Relaxed structures from a DFT study of interstitial O near the interface of amorphous Al2O3 on β-Ga2O3(-201)

They can include metastable forms and reference structures, such as a clean host or a free molecule. Learned potentials proposed many of the starting structures, and made any amorphous part.

A periodic cell (Al48Ga60O163), relaxed in r2SCAN:
271
Lattice="10.5862 0 0 0.3246 10.5813 0 0 0 25.3893" pbc="T T T"
Al 0.464 9.957 0.037
Ga 5.97 8.698 0.126
Ga 3.683 6.67 0.224
Ga 7.831 0.16 0.422
Ga 9.881 2.272 0.354
Ga 1.695 4.247 0.459
O 3.385 4.867 0.83
O 5.452 6.952 0.785
O 7.607 9.09 1.038
O 0.988 2.683 1.095
O 0.406 5.53 1.079
O 4.767 9.963 1.106
O 9.594 0.483 1.185
O 3.887 1.925 1.241
O 6.212 4.03 1.159
O 8.393 6.146 1.167
O 6.65 1.443 1.267
O 2.612 7.703 1.288
O 10.491 8.504 1.315
O 1.852 10.441 1.321
O 8.819 3.397 1.42
Ga 6.46 5.892 2.022
Ga 4.345 3.767 2.092
Ga 2.08 1.608 2.237
Ga 8.693 8.033 2.186
Ga 3.218 9.283 2.17
Ga 1.043 7.194 2.251
Ga 5.074 0.797 2.419
Ga 7.273 2.903 2.482
Ga 9.384 4.954 2.486
Ga 10.845 10.118 2.636
O 4.945 5.314 3.131
O 2.769 3.215 3.168
O 7.124 7.365 3.155
O 3.321 0.389 3.299
O 5.508 2.53 3.337
O 9.899 6.72 3.264
O 7.669 4.641 3.364
O 2.079 6.033 3.429
O 4.292 8.19 3.418
O 1.492 8.836 3.411
O 0.632 1.082 3.494
O 9.261 9.45 3.458
O 6.457 10.257 3.512
O 8.328 1.768 3.6
O 10.527 3.934 3.574
Ga 3.79 6.498 3.961
Ga 5.991 8.536 4.018
Ga 1.665 4.361 4.076
Ga 7.796 0.104 4.158
Ga 10.011 2.269 4.151
Ga 9.758 6.878 5.136
Ga 3.196 0.517 5.157
Ga 5.381 2.644 5.198
Ga 7.563 4.763 5.214
Ga 1.384 8.95 5.253
O 4.898 0.953 5.717
O 9.269 5.201 5.731
O 0.855 7.271 5.74
O 3.072 9.426 5.749
O 7.079 3.075 5.755
O 4.227 3.838 5.941
O 1.5 4.484 5.939
O 6.41 5.955 5.946
O 3.672 6.599 5.867
O 8.606 8.047 5.947
O 5.865 8.7 5.899
O 7.686 0.253 5.998
O 2.066 1.712 5.966
O 9.872 2.387 5.999
O 10.789 10.162 5.974
Ga 4.858 5.372 6.949
Ga 4.104 8.34 6.939
Ga 0.501 1.129 6.981
Ga 8.107 2.02 7.019
Ga 2.685 3.247 6.978
Ga 10.291 4.136 6.99
Ga 1.905 6.224 6.959
Ga 7.055 7.477 6.962
Ga 9.232 9.581 6.984
Ga 6.257 10.473 6.973
O 9.315 0.767 8.003
O 6.549 1.433 8.008
O 0.921 2.892 7.992
O 8.736 3.562 8.02
O 3.114 5.015 7.991
O 0.354 5.649 8.006
O 5.281 7.11 7.979
O 2.531 7.77 7.952
O 7.459 9.214 7.987
O 4.718 9.88 7.972
O 1.538 0.052 8.198
O 3.732 2.185 8.207
O 5.898 4.308 8.217
O 8.084 6.406 8.219
O 10.27 8.508 8.205
Ga 3.236 0.496 8.738
Ga 5.413 2.634 8.8
Ga 7.58 4.745 8.821
Ga 9.779 6.836 8.788
Ga 1.38 8.949 8.759
Ga 0.782 3.031 9.849
Ga 5.178 7.22 9.848
Ga 7.347 9.343 9.848
Ga 9.188 0.895 9.861
Ga 2.993 5.135 9.862
O 0.303 1.34 10.396
O 2.487 3.453 10.397
O 6.866 7.663 10.426
O 9.043 9.782 10.398
O 4.683 5.558 10.455
O 3.103 0.614 10.591
O 8.034 2.101 10.629
O 10.211 4.219 10.633
O 1.827 6.322 10.65
O 4.005 8.415 10.597
O 1.248 9.07 10.614
O 6.189 10.557 10.594
O 5.306 2.759 10.664
O 7.469 4.868 10.691
O 9.666 6.969 10.652
Ga 1.348 0.258 11.603
Ga 3.53 2.391 11.631
Ga 2.451 7.854 11.642
Ga 10.081 8.717 11.65
Ga 4.634 9.966 11.587
Ga 6.488 1.507 11.657
Ga 8.664 3.629 11.681
Ga 0.261 5.747 11.674
Ga 7.891 6.602 11.707
Ga 5.713 4.492 11.758
O 4.683 1.121 12.648
O 1.995 1.781 12.626
O 2.858 9.583 12.633
O 10.71 10.261 12.624
O 4.121 3.925 12.672
O 6.328 6.047 12.724
O 8.534 8.139 12.667
O 7.556 0.394 12.787
O 9.736 2.551 12.827
O 6.96 3.251 12.79
O 9.127 5.393 12.766
O 0.673 7.523 12.77
O 5.673 8.894 12.815
O 1.305 4.673 12.851
O 3.453 6.834 12.941
Ga 9.232 0.877 13.364
Ga 0.843 2.985 13.363
Ga 7.361 9.325 13.378
Ga 2.973 5.136 13.463
Ga 5.151 7.258 13.451
Al 4.572 1.15 14.441
Al 2.742 9.706 14.396
Al 9.16 5.466 14.579
Al 0.524 7.652 14.58
Al 6.951 3.213 14.653
O 6.223 1.56 14.802
O 4.397 10.089 14.906
O 1.279 0.245 15.111
O 8.635 3.844 15.083
O 0.194 5.984 15.112
O 2.122 8.228 15.144
O 9.057 1.008 15.192
O 0.819 2.944 15.201
O 5.701 4.419 15.226
O 7.248 9.399 15.234
O 2.919 5.059 15.275
O 8.011 6.63 15.306
O 5.329 7.302 15.308
O 3.53 2.283 15.361
O 9.948 8.766 15.405
Al 6.429 5.977 15.87
Al 7.142 0.527 16.038
Al 1.876 1.681 16.004
Al 4.068 3.873 16.121
Al 9.836 2.839 16.194
Al 5.503 8.975 16.159
Al 10.438 10.393 16.186
Al 8.428 8.209 16.37
Al 1.397 5.196 16.459
O 7.239 2.344 16.629
Al 2.301 8.326 16.943
O 5.581 0.051 17.014
O 0.192 1.403 17.088
O 10.545 4.243 17.214
O 8.665 10.345 17.238
O 6.75 8.084 17.345
O 3.92 9 17.252
O 8.479 2.506 17.424
O 2.642 4.18 17.431
O 6.94 5.263 17.398
O 1.503 6.806 17.36
O 2.625 0.999 17.54
O 0.999 9.473 17.452
O 5.065 3.583 17.729
O 9.304 7.223 17.704
Al 4.081 0.09 17.922
Al 6.932 3.503 18.149
Al 1.09 0.433 18.285
Al 8.173 6.022 18.386
Al 0.33 7.461 18.704
Al 7.819 0.578 18.844
Al 3.766 4.162 18.751
Al 10.201 4.183 18.944
O 6.641 1.95 19.146
O 8.456 4.405 19.102
Al 6.617 8.333 19.113
O 10.739 5.803 19.581
O 2.094 7.956 19.636
O 4.377 0.469 19.655
O 4.145 5.606 19.676
O 7.452 6.881 19.741
O 4.91 8.397 19.707
O 7.541 9.683 19.718
O 9.156 0.712 19.916
O 0.44 2.926 19.875
O 10.291 8.62 19.934
O 1.169 0.206 19.96
O 3.464 2.968 20.018
Al 3.6 7.227 20.122
Al 5.208 2.095 20.255
Al 1.919 3.107 20.835
Al 4.415 9.758 20.812
Al 10.533 1.309 20.916
O 5.804 3.752 20.947
Al 1.226 9.138 20.867
Al 9.055 9.633 20.885
Al 5.023 5.334 21.34
Al 0.333 5.864 21.327
Al 7.986 6.522 21.398
O 1.661 4.691 21.696
O 4.096 6.906 21.804
O 2.918 9.466 21.781
O 9.25 5.279 21.862
O 8.646 8.059 21.938
O 10.609 10.267 21.937
O 5.402 1.501 21.958
O 1.566 1.853 21.965
O 0.914 7.367 22.019
O 6.409 6.256 22.085
O 5.553 9.345 22.088
O 7.824 0 22.327
O 9.499 2.237 22.25
Al 6.164 0.101 22.749
Al 5.61 3.159 22.751
O 4.294 4.435 22.766
Al 5.491 7.669 22.831
Al 8.898 3.766 22.901
Al 9.265 0.671 23.225
Al 2.654 4.777 23.188
O 7.196 3.721 23.484
Al 3.109 9.433 23.57
Al 1.739 1.739 23.688
Al 8.632 8.305 23.688
Al 0.988 7.395 23.752
O 6.922 7.98 24
O 3.059 0.555 24.11
O 2.067 3.424 24.166
O 2.206 6.156 24.226
O 4.276 8.184 24.197
O 9.875 7.059 24.254
O 1.533 8.976 24.278
O 0.239 1.048 24.37
O 5.275 2.437 24.4
O 9.755 4.161 24.421
O 9.415 9.746 24.411
O 6.203 10.52 24.505
O 8.26 1.69 24.687
Al 4.496 0.993 25.148
Al 6.823 2.9 25.141
Al 9.591 5.672 25.306

A periodic cell (Al48Ga60O163, charge -2), relaxed in r2SCAN:
271
Lattice="10.5862 0 0 0.3246 10.5813 0 0 0 25.3893" pbc="T T T"
Al 0.478 9.945 0.028
Ga 5.984 8.688 0.105
Ga 3.692 6.669 0.2
Ga 9.888 2.276 0.341
Ga 7.844 0.146 0.415
Ga 1.7 4.248 0.447
O 3.388 4.866 0.837
O 5.463 6.943 0.784
O 7.607 9.086 1.049
O 0.994 2.687 1.103
O 0.411 5.531 1.082
O 4.777 9.955 1.11
O 9.608 0.473 1.187
O 3.892 1.917 1.244
O 6.221 4.02 1.165
O 8.4 6.139 1.168
O 6.655 1.427 1.282
O 2.629 7.69 1.295
O 10.5 8.493 1.321
O 1.864 10.431 1.323
O 8.832 3.38 1.446
Ga 6.465 5.884 2.02
Ga 4.349 3.761 2.09
Ga 2.087 1.602 2.232
Ga 1.052 7.184 2.248
Ga 8.699 8.024 2.181
Ga 3.23 9.275 2.167
Ga 5.084 0.786 2.42
Ga 7.279 2.891 2.487
Ga 9.39 4.945 2.484
Ga 10.851 10.109 2.631
O 4.95 5.308 3.134
O 2.777 3.206 3.176
O 7.131 7.356 3.158
O 3.327 0.383 3.301
O 5.511 2.525 3.342
O 9.901 6.712 3.266
O 7.672 4.637 3.368
O 2.084 6.024 3.432
O 4.3 8.182 3.421
O 1.496 8.829 3.414
O 0.639 1.075 3.493
O 9.267 9.441 3.459
O 6.463 10.247 3.52
O 8.333 1.756 3.609
O 10.535 3.929 3.58
Ga 3.795 6.491 3.964
Ga 5.998 8.525 4.024
Ga 1.673 4.353 4.082
Ga 7.803 0.091 4.163
Ga 10.017 2.262 4.151
Ga 9.754 6.878 5.139
Ga 3.191 0.517 5.16
Ga 5.378 2.642 5.204
Ga 7.562 4.762 5.218
Ga 1.378 8.95 5.257
O 4.897 0.948 5.712
O 7.079 3.071 5.749
O 9.271 5.198 5.727
O 0.856 7.266 5.733
O 3.071 9.421 5.741
O 4.223 3.838 5.942
O 1.501 4.482 5.942
O 6.407 5.953 5.948
O 3.673 6.596 5.867
O 8.599 8.046 5.946
O 5.863 8.694 5.901
O 7.682 0.248 5.999
O 2.061 1.714 5.965
O 9.871 2.386 5.997
O 10.78 10.163 5.969
Ga 4.101 8.336 6.943
Ga 0.492 1.131 6.99
Ga 8.102 2.02 7.024
Ga 2.682 3.247 6.993
Ga 10.288 4.135 6.997
Ga 4.858 5.368 6.964
Ga 1.901 6.223 6.965
Ga 7.053 7.474 6.978
Ga 9.226 9.581 6.998
Ga 6.254 10.471 6.979
O 2.524 7.773 7.944
O 9.308 0.768 8.003
O 6.541 1.435 7.998
O 0.916 2.893 7.995
O 8.728 3.566 8.011
O 3.113 5.017 7.995
O 0.349 5.652 8
O 5.278 7.107 7.983
O 7.452 9.213 7.991
O 4.708 9.881 7.963
O 1.537 0.039 8.176
O 3.739 2.175 8.195
O 5.905 4.295 8.211
O 8.088 6.393 8.212
O 10.277 8.491 8.184
Ga 3.226 0.495 8.741
Ga 5.413 2.627 8.825
Ga 7.579 4.738 8.845
Ga 9.775 6.832 8.806
Ga 1.374 8.947 8.77
Ga 9.167 0.907 9.878
Ga 0.764 3.037 9.869
Ga 2.992 5.14 9.881
Ga 5.178 7.218 9.866
Ga 7.338 9.356 9.87
O 0.298 1.333 10.368
O 2.483 3.449 10.368
O 4.688 5.551 10.448
O 6.872 7.662 10.409
O 9.058 9.768 10.352
O 3.076 0.609 10.577
O 8.013 2.128 10.602
O 10.192 4.237 10.62
O 1.817 6.328 10.646
O 3.998 8.418 10.589
O 1.239 9.069 10.611
O 6.177 10.58 10.581
O 5.29 2.763 10.671
O 7.463 4.879 10.699
O 9.661 6.973 10.658
Ga 1.335 0.273 11.616
Ga 3.505 2.406 11.639
Ga 4.625 9.978 11.586
Ga 6.484 1.531 11.708
Ga 8.643 3.638 11.711
Ga 0.249 5.749 11.695
Ga 7.884 6.614 11.73
Ga 2.439 7.86 11.652
Ga 10.066 8.732 11.663
Ga 5.712 4.484 11.803
O 4.624 1.115 12.618
O 1.958 1.814 12.6
O 2.848 9.581 12.624
O 10.706 10.273 12.614
O 7.634 0.359 12.681
O 4.09 3.945 12.655
O 6.311 6.068 12.709
O 8.516 8.161 12.657
O 9.753 2.556 12.794
O 6.944 3.236 12.799
O 1.306 4.671 12.845
O 9.117 5.389 12.771
O 0.661 7.529 12.772
O 5.692 8.906 12.789
O 3.454 6.84 12.936
Ga 9.245 0.902 13.39
Ga 0.828 2.999 13.431
Ga 7.364 9.37 13.412
Ga 2.963 5.148 13.495
Ga 5.148 7.285 13.457
Al 4.56 1.11 14.429
Al 2.734 9.69 14.398
O 6.249 1.384 14.592
Al 9.15 5.43 14.606
Al 0.5 7.653 14.595
Al 6.908 3.114 14.812
O 4.396 10.04 14.877
O 1.316 0.273 15.06
O 8.627 3.823 15.107
O 10.763 5.987 15.102
O 2.102 8.221 15.145
O 9.108 1.073 15.197
O 5.648 4.433 15.16
O 7.994 6.639 15.24
O 3.545 2.27 15.35
O 0.806 2.974 15.251
O 2.898 5.059 15.295
O 5.33 7.299 15.302
O 7.256 9.405 15.252
O 9.925 8.786 15.394
Al 6.429 5.939 15.818
Al 1.864 1.686 16.007
Al 7.053 0.649 16.099
Al 4.066 3.872 16.126
Al 5.497 8.977 16.155
Al 10.38 10.411 16.221
Al 9.733 2.798 16.337
Al 8.391 8.187 16.319
O 6.991 2.426 16.488
Al 1.344 5.16 16.496
O 5.528 0.052 16.99
Al 2.277 8.315 16.955
O 0.245 1.369 17.067
O 10.488 4.288 17.22
O 8.678 10.474 17.227
O 7.032 5.241 17.308
O 6.743 8.118 17.329
O 3.9 8.989 17.251
O 2.601 4.156 17.44
O 1.476 6.798 17.36
O 0.992 9.477 17.43
O 2.64 0.999 17.54
O 5.048 3.671 17.706
O 9.268 7.247 17.669
Al 4.071 0.081 17.939
O 8.843 2.569 17.985
Al 7.018 3.41 17.985
Al 1.116 0.411 18.276
Al 8.14 6.055 18.395
Al 3.756 4.187 18.735
Al 0.27 7.382 18.694
Al 8 0.853 18.789
Al 9.895 3.863 18.86
O 6.615 1.991 19.134
Al 6.657 8.456 19.083
O 8.323 4.563 19.302
O 10.666 5.788 19.563
O 2.135 7.959 19.636
O 4.366 0.494 19.669
O 4.156 5.616 19.687
O 7.427 6.99 19.712
O 4.935 8.446 19.698
O 7.584 9.804 19.665
O 0.409 2.889 19.909
O 10.31 8.619 19.904
O 1.208 0.182 19.955
O 9.207 0.699 20.005
O 3.467 2.994 20.013
Al 3.645 7.25 20.103
Al 5.221 2.118 20.247
Al 1.907 3.122 20.797
Al 1.241 9.109 20.839
Al 9.05 9.64 20.811
Al 4.421 9.779 20.815
Al 10.599 1.29 20.937
O 5.786 3.744 21.004
Al 5.035 5.338 21.34
Al 0.326 5.835 21.269
Al 8.009 6.481 21.312
O 1.668 4.686 21.691
O 4.132 6.927 21.797
O 2.934 9.465 21.791
O 9.27 5.273 21.917
O 8.656 8.034 21.886
O 5.418 1.499 21.968
O 1.61 1.859 21.958
O 0.923 7.339 21.997
O 10.663 10.245 21.964
O 6.444 6.245 22.062
O 5.562 9.351 22.096
O 9.529 2.223 22.296
O 8.172 10.537 22.357
Al 6.183 0.1 22.741
Al 5.61 3.167 22.758
O 4.31 4.473 22.813
Al 5.53 7.663 22.8
Al 8.914 3.762 22.909
Al 9.301 0.638 23.208
Al 2.652 4.771 23.173
O 7.208 3.711 23.505
Al 8.647 8.313 23.62
Al 3.124 9.418 23.564
Al 1.755 1.731 23.676
Al 0.991 7.384 23.719
O 6.945 7.979 23.989
O 3.068 0.542 24.118
O 2.073 3.417 24.166
O 2.204 6.145 24.229
O 9.883 7.064 24.246
O 4.299 8.172 24.201
O 1.553 8.952 24.285
O 0.263 1.036 24.382
O 5.276 2.435 24.413
O 9.434 9.73 24.419
O 9.761 4.141 24.456
O 6.216 10.517 24.508
O 8.265 1.682 24.709
Al 4.505 0.985 25.146
Al 6.831 2.89 25.138
Al 9.6 5.682 25.297

A periodic cell (Al48Ga60O163, charge +2), relaxed in r2SCAN:
271
Lattice="10.5862 0 0 0.3246 10.5813 0 0 0 25.3893" pbc="T T T"
Al 0.424 9.923 0.032
Ga 5.923 8.675 0.145
Ga 3.639 6.651 0.239
Ga 9.844 2.239 0.348
Ga 7.788 0.139 0.438
Ga 1.663 4.211 0.482
O 3.353 4.845 0.808
O 5.409 6.935 0.781
O 7.59 9.05 1.003
O 0.955 2.634 1.069
O 0.373 5.492 1.078
O 4.731 9.951 1.105
O 9.557 0.457 1.159
O 3.851 1.904 1.25
O 6.17 4.018 1.173
O 8.362 6.121 1.162
O 6.628 1.436 1.26
O 2.57 7.698 1.277
O 10.46 8.484 1.298
O 1.815 10.422 1.307
O 8.759 3.38 1.371
Ga 6.426 5.879 2.025
Ga 4.316 3.759 2.095
Ga 2.051 1.59 2.242
Ga 8.668 8.015 2.19
Ga 3.181 9.27 2.178
Ga 1.013 7.184 2.255
Ga 5.037 0.79 2.438
Ga 7.244 2.896 2.5
Ga 9.354 4.942 2.486
Ga 10.82 10.106 2.631
O 2.728 3.214 3.144
O 4.913 5.306 3.128
O 7.095 7.356 3.144
O 3.292 0.377 3.304
O 5.483 2.517 3.34
O 9.877 6.713 3.257
O 7.65 4.628 3.362
O 2.055 6.027 3.422
O 4.268 8.181 3.411
O 1.47 8.828 3.405
O 9.234 9.443 3.441
O 0.603 1.069 3.483
O 6.443 10.245 3.494
O 8.313 1.756 3.588
O 10.502 3.915 3.551
Ga 3.764 6.492 3.963
Ga 5.967 8.529 4.016
Ga 1.635 4.358 4.07
Ga 7.776 0.096 4.158
Ga 9.992 2.257 4.155
Ga 9.757 6.88 5.135
Ga 3.195 0.517 5.164
Ga 5.379 2.644 5.203
Ga 7.562 4.765 5.215
Ga 1.383 8.953 5.249
O 4.899 0.952 5.717
O 9.27 5.203 5.724
O 0.854 7.277 5.74
O 7.078 3.077 5.751
O 3.069 9.428 5.752
O 4.226 3.845 5.934
O 1.491 4.488 5.932
O 6.413 5.965 5.939
O 3.667 6.606 5.866
O 8.614 8.058 5.944
O 5.865 8.71 5.897
O 7.689 0.258 5.996
O 2.064 1.719 5.957
O 9.872 2.391 5.998
O 10.796 10.169 5.974
Ga 4.858 5.384 6.933
Ga 7.061 7.49 6.95
Ga 4.107 8.352 6.941
Ga 0.51 1.136 6.976
Ga 8.113 2.028 7.014
Ga 2.684 3.255 6.965
Ga 10.296 4.145 6.986
Ga 1.907 6.236 6.955
Ga 9.242 9.589 6.978
Ga 6.263 10.482 6.975
O 9.33 0.777 7.999
O 6.558 1.442 8.009
O 0.93 2.902 7.989
O 8.741 3.572 8.016
O 3.119 5.025 7.979
O 0.36 5.66 8.005
O 5.292 7.126 7.97
O 2.54 7.778 7.961
O 7.474 9.229 7.988
O 4.727 9.889 7.983
O 1.548 0.073 8.217
O 3.73 2.2 8.204
O 5.899 4.33 8.209
O 8.092 6.434 8.218
O 10.28 8.534 8.224
Ga 3.25 0.512 8.744
Ga 5.415 2.652 8.772
Ga 7.587 4.767 8.79
Ga 9.791 6.854 8.78
Ga 1.397 8.965 8.762
Ga 9.235 0.911 9.847
Ga 0.82 3.048 9.84
Ga 3.012 5.159 9.839
Ga 5.204 7.256 9.827
Ga 7.387 9.361 9.843
O 0.335 1.369 10.424
O 2.516 3.482 10.409
O 4.697 5.598 10.443
O 6.884 7.694 10.442
O 9.068 9.819 10.433
O 3.153 0.647 10.614
O 8.081 2.11 10.635
O 5.327 2.779 10.643
O 10.248 4.245 10.619
O 1.859 6.347 10.646
O 4.044 8.442 10.613
O 1.295 9.103 10.63
O 6.229 10.571 10.609
O 7.498 4.9 10.666
O 9.694 7 10.655
Ga 1.4 0.285 11.616
Ga 6.519 1.531 11.614
Ga 3.567 2.419 11.637
Ga 8.703 3.665 11.63
Ga 2.489 7.879 11.634
Ga 4.676 9.99 11.591
Ga 5.735 4.531 11.687
Ga 0.295 5.769 11.65
Ga 7.93 6.636 11.698
Ga 10.124 8.74 11.653
O 2.034 1.811 12.646
O 10.76 10.284 12.638
O 4.772 1.179 12.693
O 6.969 3.302 12.725
O 4.174 3.953 12.672
O 6.37 6.058 12.725
O 8.566 8.18 12.675
O 2.941 9.628 12.673
O 9.74 2.611 12.844
O 1.323 4.699 12.847
O 9.158 5.427 12.761
O 0.735 7.546 12.765
O 7.544 0.471 12.856
O 3.485 6.86 12.936
O 5.696 8.944 12.854
Ga 9.263 0.915 13.287
Ga 0.863 3.014 13.361
Ga 3.001 5.158 13.417
Ga 5.188 7.278 13.407
Ga 7.395 9.363 13.385
Al 2.886 9.747 14.433
Al 4.723 1.245 14.468
Al 6.941 3.387 14.504
Al 9.2 5.516 14.568
Al 0.642 7.651 14.563
O 6.342 1.767 14.999
O 4.544 10.206 15.022
O 1.378 0.253 15.149
O 8.588 3.903 15.089
O 0.244 5.996 15.116
O 9.157 0.99 15.153
O 0.796 2.93 15.204
O 5.711 4.508 15.228
O 2.925 5.07 15.237
O 2.246 8.25 15.153
O 3.591 2.323 15.348
O 8.069 6.705 15.298
O 5.375 7.377 15.274
O 7.284 9.531 15.256
O 10.065 8.765 15.366
Al 6.478 6.08 15.843
Al 7.464 0.711 15.985
Al 1.928 1.742 15.982
Al 4.097 3.918 16.059
Al 5.628 9.006 16.132
Al 10.617 10.357 16.109
Al 9.722 2.76 16.192
Al 1.42 5.183 16.419
Al 8.536 8.297 16.379
Al 2.415 8.314 16.948
O 7.984 2.264 17.04
O 0.161 1.385 17.1
O 10.559 4.185 17.186
O 8.802 10.156 17.174
O 6.776 8.094 17.339
O 4.048 9.076 17.253
O 5.898 0.192 17.355
O 2.751 4.177 17.393
O 6.94 5.312 17.353
O 1.573 6.793 17.356
O 1.121 9.467 17.439
O 2.684 1.054 17.544
O 9.35 7.216 17.682
O 5.19 3.438 17.761
Al 4.17 0.155 17.921
Al 7.041 3.529 17.946
Al 1.143 0.451 18.242
Al 8.233 5.995 18.333
Al 7.489 0.257 18.536
Al 3.854 4.11 18.727
Al 0.349 7.454 18.682
Al 10.23 4.143 18.904
O 8.472 4.286 18.901
Al 6.556 8.186 19.113
O 6.728 1.886 19.318
O 10.682 5.783 19.561
O 2.044 7.939 19.639
O 4.369 0.463 19.689
O 4.145 5.566 19.665
O 7.461 6.768 19.722
O 4.864 8.333 19.71
O 7.52 9.541 19.713
O 8.795 1.029 19.779
O 0.975 0.231 19.911
O 0.414 2.917 19.902
O 10.218 8.634 19.899
O 3.42 2.95 20.005
Al 3.541 7.17 20.132
O 7.822 1.971 20.322
Al 5.048 2.091 20.379
Al 4.374 9.705 20.808
Al 1.892 3.127 20.857
Al 1.151 9.122 20.852
Al 10.544 1.345 20.974
O 5.752 3.691 20.974
Al 8.936 9.45 20.971
Al 0.276 5.841 21.32
Al 4.967 5.289 21.355
Al 7.927 6.434 21.411
O 1.627 4.699 21.695
O 2.847 9.474 21.745
O 9.198 5.207 21.823
O 4.023 6.857 21.808
O 10.471 10.281 21.83
O 5.313 1.466 22.021
O 1.535 1.839 21.963
O 0.828 7.368 21.997
O 8.586 7.962 21.977
O 6.341 6.221 22.071
O 5.503 9.299 22.08
O 9.444 2.196 22.223
O 8.07 10.523 22.285
Al 6.097 0.052 22.774
Al 5.562 3.132 22.823
O 4.237 4.392 22.768
Al 8.851 3.725 22.915
Al 5.425 7.63 22.851
Al 9.178 0.632 23.234
Al 2.607 4.769 23.211
O 7.157 3.697 23.501
Al 3.058 9.417 23.561
Al 1.702 1.72 23.709
Al 0.935 7.372 23.744
Al 8.572 8.226 23.752
O 6.854 7.934 24.001
O 3.022 0.534 24.102
O 2.019 3.406 24.161
O 2.157 6.153 24.214
O 9.831 6.997 24.249
O 4.215 8.165 24.18
O 1.474 8.964 24.236
O 0.188 1.01 24.328
O 5.244 2.41 24.442
O 9.734 4.118 24.399
O 9.377 9.696 24.37
O 6.158 10.483 24.513
O 8.216 1.637 24.648
Al 4.453 0.957 25.173
Al 6.796 2.868 25.19
Al 9.559 5.613 25.316
